Cl-terminated Ge(001)-(2×1), reaction PH3(g) + Cl* → PH2* + HCl(g) (exchange with a surface group; the two bonds swap partners) at a surface Ge atom, 2.56 nm² simulation cell by RPBE//r2SCAN+rVV10 (remark: not checked against measurements) → activation barrier (from the adsorbed state) 0.80 eV, transition-state energy (relative to the separated reactants) 1.24 eV, reverse barrier (from the adsorbed products) 0.33 eV, overall barrier (largest rise from any state to a later one, desorption included) 1.24 eV
low-cristobalite SiO$_2$(101) with 4.9 single silanol groups per square nanometre, reaction O-Sb(NMe2)2* + H2O + H2O → O-Sb(NMe2)(OH)* + HNMe2 + H2O (co-reactant's ligand exchange; following O-H* + Sb(NMe2)3 → O-Sb(NMe2)2* + HNMe2; the grafted Sb is bonded to one O of the surface), 1.63 nm² simulation cell by ωB97M-V//r2SCAN+rVV10 with a CCSD(T) cluster correction (remark: r2SCAN+rVV10 missed its lab check on barriers) → activation barrier (from the adsorbed state) 0.63 eV, transition-state energy (relative to the separated reactants) -0.43 eV, reverse barrier (from the adsorbed products) 0.58 eV, overall barrier (largest rise from any state to a later one, desorption included) 0.96 eV
Si(100)-(2×1) surface with every surface dimer terminated by one Cl per atom, etch step (*Si)2SiCl2 + Br(g) → (*Si)SiBrCl2 + *Si• (Br• breaking the Si-Si back bond; once the site has reacted with 1 Cl2), in-plane supercell area: 1.18 nm2 by HSE06-D3(BJ)//r2SCAN+rVV10 with a CCSD(T) cluster correction (remark: this method missed its lab check on barriers; includes the strain of a crowded layer; semilocal DFT tends to lower or remove radicals' barriers; the path was followed in a higher electronic state) → activation barrier (from the adsorbed state) 0.31 eV, reverse barrier 1.89 eV